First-principles data

RPBE-D3//r2SCAN+rVV10 predicts that H$_2$O on amorphous Ta$_2$O$_5$ with 4.7 OH/nm² (non-dissociative adsorption, θ = 0.79 nm⁻²) (remark: not checked against measurements; one small patch, and a learned potential made the glass; the surface is metastable, as it has a lower form) has an E$_{ads}$ (negative for stable adsorption) of -0.65 eV.
optB88-vdW//rev-vdW-DF2 predicts that the HF/Rh(111) adsorption system (remark: the same calculation in rev-vdW-DF2 missed its lab check) has an adsorption energy (negative values indicate binding) of -0.21 eV.
r2SCAN+rVV10 predicts that dicobalt hexacarbonyl tert-butylacetylene adsorbed on 4H-SiC(0001), with one OH on each top Si atom (coverage 0.56 per nm², intact) (remark: not checked against measurements; an idealized termination) has an E$_{ads}$ (negative for stable adsorption) of -0.85 eV.
optB88-vdW//rev-vdW-DF2 gives BH$_2$OCH(CH$_2$N(CH$_3$)$_2$)(CH$_3$) adsorbed at the (111) facet of Ni (remark: the same calculation in rev-vdW-DF2 missed its lab check) an adsorption energy (negative values indicate binding) of -1.72 eV and a ΔE$_{form}$ against gas-phase BH$_3$, H$_2$O, CH$_4$, NH$_3$ and H$_2$ of 0.87 eV.
rev-vdW-DF2 gives AlH$_2$(Me-amd) adsorbed on Al/Ni-terminated NiAl(110) (Me-amd: N,N'-dimethylacetamidinate) (remark: this method missed its lab check) an adsorption energy (negative values indicate binding) of -2.15 eV and a formation energy ΔE$_f$ with respect to solid aluminum and gaseous CH$_4$, NH$_3$ and H$_2$ of 1.95 eV.
RPBE//rev-vdW-DF2 predicts that cyclo[C(CH2CH3)CH2CH2CH2CH] adsorbed on Ni/Si-terminated NiSi(111) (remark: the same calculation in rev-vdW-DF2 missed its lab check) has an adsorption energy (negative values indicate binding) of -0.22 eV and a formation energy relative to CH$_4$(g) and H$_2$(g) of 6.58 eV.
r2SCAN+rVV10//rev-vdW-DF2 gives the WF$_5$/W(110) adsorption system (remark: the same calculation in rev-vdW-DF2 missed its lab check) an adsorption energy (negative values indicate binding) of -4.37 eV and a formation energy w.r.t. W(s) + HF(g) + H$_2$(g) of -5.36 eV.
r2SCAN+rVV10 gives CH$_3$F on clean Co(0001) (non-dissociative adsorption, θ = 1.19 nm⁻²) (remark: this method missed its lab check) an E$_{ads}$ (negative for stable adsorption) of -0.33 eV.